First-principles data

- TiTaSb (space group I4/mmm): BEEF-vdW density of states within about 0.2 eV of the Fermi level 0.638 states/eV per atom
- Ti<sub>3</sub>Ir<sub>2</sub>Ge<sub>3</sub> (space group P-62m): SOGGA density of states within about 0.2 eV of the Fermi level 0.725 states/eV per atom
- YSc<sub>4</sub>Pd<sub>5</sub>(110) surface (space group P4/mmm), 9.4 Å film: r²SCAN (remark: doubtful) density of states within about 0.2 eV of the Fermi level 0.652 states/eV per atom
- La<sub>3</sub>Rh<sub>2</sub>PtSn<sub>3</sub>(10-10) surface (space group P-62m), 19.4 Å film: PBEsol density of states within about 0.2 eV of the Fermi level 0.611 states/eV per atom
- CaMgYZn(110) surface (space group P4mm), 12.6 Å film: r2SCAN+SOC density of states within about 0.2 eV of the Fermi level 0.890 states/eV per atom
- Pt<sub>2</sub>Zn<sub>4</sub>AlSi(11-20) surface (space group P-6m2), 6.3 Å film: EV93 density of states within about 0.2 eV of the Fermi level 0.362 states/eV per atom
- La<sub>7</sub>Bi<sub>3</sub>N<sub>2</sub>(100) surface (space group Cmmm), 7.7 Å film: BEEF-vdW density of states within about 0.2 eV of the Fermi level 1.062 states/eV per atom
- CaIr2GaSi (space group P4/nmm), (100) surface, 6.2 Å film: LDA density of states within about 0.2 eV of the Fermi level 0.418 states/eV per atom
- Sc4PdZnGa2 (space group R-3m, #166): r²SCAN density of states within about 0.2 eV of the Fermi level 0.478 states/eV per atom
- TiCuGeSi(100) surface (space group P4/nmm), 9.0 Å film: r²SCAN density of states within about 0.2 eV of the Fermi level 0.627 states/eV per atom
- TiRu3Al2, (010) film, about 13 Å thick ({110} on the underlying cubic axes), with Ag for the outermost Al: r²SCAN density of states within about 0.2 eV of the Fermi level 0.882 states/eV per atom
- CaCu<sub>2</sub>As<sub>2</sub>(11-20) surface (space group P-3m1), 6.0 Å film: r²SCAN density of states within about 0.2 eV of the Fermi level 0.725 states/eV per atom
- UMoC2 (space group Pnma), (100) surface, 11.2 Å film: PBEsol+D3(BJ)-ATM+SOC density of states within about 0.2 eV of the Fermi level 1.329 states/eV per atom
- CrIrNi(010) surface (space group P2<sub>1</sub>/m), 10.4 Å film: vdW-DF-cx density of states within about 0.2 eV of the Fermi level 0.983 states/eV per atom
- TiPdGe(11-20) surface (space group P6<sub>3</sub>mc), 8.4 Å film: PBEsol density of states within about 0.2 eV of the Fermi level 0.911 states/eV per atom
- Co<sub>3</sub>Ga<sub>2</sub>Ge<sub>2</sub>(100) surface (space group Immm), 7.8 Å film: optB88-vdW density of states within about 0.2 eV of the Fermi level 0.776 states/eV per atom
- Nb<sub>2</sub>WRuO<sub>8</sub>(010) surface (space group Cmmm), 10.3 Å film: HSE06 density of states within about 0.2 eV of the Fermi level 0.321 states/eV per atom
- IrCo<sub>3</sub>(11-20) surface (space group P-6m2), 6.4 Å film: PBEsol density of states within about 0.2 eV of the Fermi level 1.309 states/eV per atom, spin polarisation near the Fermi level -42.95 %, largest spin moment on one atom 1.928 μB
- SrAg<sub>2</sub>GaSi (space group I4mm): r²SCAN density of states within about 0.2 eV of the Fermi level 0.354 states/eV per atom, shear modulus (Hill average) 33.52 GPa, Young's modulus (Hill average) 86.73 GPa, elastic constant C11 126.8 GPa, elastic constant C12 21.48 GPa, elastic constant C13 55.83 GPa
- Nb<sub>8</sub>Ni(110) surface (space group I4/mmm), 20.3 Å film: HSE06 density of states within about 0.2 eV of the Fermi level 0.839 states/eV per atom
- Ir<sub>4</sub>Ni<sub>5</sub>(110) surface (space group I4/mmm), 5.5 Å film: r2SCAN+rVV10 density of states within about 0.2 eV of the Fermi level 1.675 states/eV per atom
- Ba<sub>4</sub>TeI<sub>4</sub> (space group C2/m): WC density of states within about 0.2 eV of the Fermi level 0.421 states/eV per atom
- YPd<sub>2</sub>Ga, slab model of the (100) surface, about 7 Å thick, with In for the outermost Ga: HISS density of states within about 0.2 eV of the Fermi level 0.493 states/eV per atom
- Zr6C2O (space group Pnnm), (010) surface, 8.5 Å film: r²SCAN density of states within about 0.2 eV of the Fermi level 0.904 states/eV per atom
- Rh<sub>3</sub>NiGa<sub>2</sub>(11-20) surface (space group P-3m1), 8.4 Å film: r2SCAN+rVV10 density of states within about 0.2 eV of the Fermi level 0.549 states/eV per atom, spin polarisation near the Fermi level -42.04 %, largest spin moment on one atom 1.044 μB
- RuCoNiAl, slab model of the (100) surface, about 7 Å thick: PBEsol density of states within about 0.2 eV of the Fermi level 1.291 states/eV per atom, spin polarisation near the Fermi level -36.41 %, largest spin moment on one atom 1.431 μB
- Sr2Ag2In (space group C2/c), (100) surface, 5.1 Å film: HSE06 density of states within about 0.2 eV of the Fermi level 0.581 states/eV per atom
- CoNiCu (space group P4/nmm): rev-vdW-DF2 density of states within about 0.2 eV of the Fermi level 0.898 states/eV per atom, spin polarisation near the Fermi level -61.75 %, largest spin moment on one atom 1.578 μB
- Pd<sub>3</sub>Au<sub>3</sub>Cu<sub>2</sub>(100) surface (space group Immm), 5.9 Å film: rev-vdW-DF2 density of states within about 0.2 eV of the Fermi level 0.662 states/eV per atom
- BaAu<sub>2</sub>BiSb (space group P4/nmm): WC density of states within about 0.2 eV of the Fermi level 0.394 states/eV per atom
- Ti<sub>2</sub>TaZn<sub>6</sub>(10-10) surface (space group P6/mmm), 18.9 Å film: optPBE-vdW density of states within about 0.2 eV of the Fermi level 0.926 states/eV per atom
- Ti<sub>4</sub>GaGeN<sub>2</sub>(11-20) surface (space group P-6m2), 4.5 Å film: vdW-DF3-opt1 density of states within about 0.2 eV of the Fermi level 0.804 states/eV per atom